Computed values

tetrafluoroethene in P21/c, B substitutional on C / the study of a defect (r2SCAN+rVV10, against HSE06's band edges) / defect's formation energy in mid-gap, under the growth that favours it: 0.76 eV
wurtzite aluminium phosphide, H interstitial / the study of a defect (r2SCAN+rVV10, against HSE06's band edges) / defect's formation energy in mid-gap, under the growth that favours it: 2.15 eV
wurtzite-stannite copper cadmium germanium sulfide, H interstitial / the study of a defect (r2SCAN, against HSE06's band edges) / defect's formation energy in mid-gap, under the growth that favours it: 1.70 eV
AgMg2AlS4 in I-4, P substitutional on S / the study of a defect (r2SCAN, against HSE06's band edges, with one trapped carrier's self-interaction removed) / defect's formation energy in mid-gap, under the growth that favours it: 1.84 eV